{"formula": "the Σ61 (954)[-111] symmetric tilt grain boundary in fcc Al", "xc": "DFT-r2SCAN", "closest Al-Al approach [angstrom]": 2.54}
{"formula": "first transition state in the aqueous cleavage of the Ta-N bond of TaO(OH)2-NHTaO(OH)2 (a cluster model of the oxidised surface of a nitride of Ta) by HF", "case": "3 further explicit waters, etchant at 1 mol/L, a path on which the metal first binds the new group; at this point: Ta-F forms and H transfer", "xc": "ωB97M-V/SMD//B3LYP-D4", "Wiberg bond index (WBI) for the Ta-N bond to the departing group": 0.86, "central Ta atomic charge (IAO) [e]": 1.93, "IAO charge on the leaving N [e]": -1.04, "Wiberg bond index of the forming Ta–F bond": 0.09}
{"formula": "Mo(110) (clean surface)", "case": "reaction Mo(MeCp)(CO)2(NO) → O* + C8H7MoNO2* (Mo(MeCp)(CO)2(NO) = dicarbonyl(methylcyclopentadienyl)(nitrosyl)molybdenum) at a full inhibitor layer of acetylacetone (enol) (bound by Hacac → C5H7O2* + ½ H2; 3.3 per nm²), less one molecule per cell,, 1.54 nm² surface unit cell, gas-phase pressure of 10 Pa", "xc": "transition-state theory on optB88-vdW//r2SCAN+rVV10", "remark": "not checked against measurements; a spectator ligand has slipped on or left its metal; from a constrained structure, not a true saddle; with estimated vibrations", "log10(r_net / s⁻¹) per site at 150 °C, competing reactions neglected": 4.2, "log10(r_net / s⁻¹) per site at 250 °C, competing reactions neglected": 3.9, "log10(r_net / s⁻¹) per site at 350 °C, competing reactions neglected": 2.8}
{"formula": "H loss from cyclo[C(CHC)CHCHCHCHCH]* to the surface, giving cyclo[C(CHC)CHCCHCHCH]* + H*, on Ru(10-11)", "xc": "rev-vdW-DF2", "remark": "this method missed its lab check", "reaction barrier measured from the adsorbed reactant [eV]": 0.83}
{"formula": "fluorosilicate glass (SiOF) with 7% F (modelled as Si36F8O68)", "case": "one H2 molecule, at one cell's bottleneck, in a ring of 12 Si and 12 O atoms, centred 2.5 Å from the nearest atom of the undisturbed glass, closest contact H to O 2.39 Å", "xc": "rev-vdW-DF2 on r2SCAN+rVV10 geometries", "remark": "not checked against measurements; the glass is a bond-switching model", "permeation barrier (highest point on the lowest-barrier path through the glass, relative to the free gas) [eV]": 0.05, "energy barrier for diffusion along the easiest path through the glass (highest point minus lowest-energy site) [eV]": 0.18}
{"formula": "2H-tungsten disulfide", "case": "Ca-on-W substitution", "xc": "r2SCAN+rVV10", "remark": "the spin is unsure", "N_unpaired (q = 0)": 2, "N_unpaired (q = -1)": 1, "Ca local moment for q = 0 (PAW sphere) [μB]": 0.05, "Ca local moment for q = -1 (PAW sphere) [μB]": 0.03}
{"formula": "single gas-phase pair of neutral Mo and I atoms", "case": "lowest electronic state found, positive when I carries the partial positive charge", "xc": "scalar-relativistic r2SCAN", "permanent dipole moment (PDM) at R = 0.35 Å [D]": -2.93, "permanent dipole moment (PDM) at R = 0.4 Å [D]": -3.98, "permanent dipole moment (PDM) at R = 0.45 Å [D]": -3.68, "permanent dipole moment (PDM) at R = 0.5 Å [D]": -3.58, "permanent dipole moment (PDM) at R = 0.6 Å [D]": 0.39, "permanent dipole moment (PDM) at R = 0.7 Å [D]": 1.72}
{"formula": "Ta(NH2)I3* → Ta(NH2)I2* + I* on the N-terminated ε-TaN(10-11) surface", "xc": "optB88-vdW//rev-vdW-DF2", "remark": "the same calculation in rev-vdW-DF2 missed its lab check; further bonds break past the saddle", "reaction barrier measured from the adsorbed reactant [eV]": 0.03}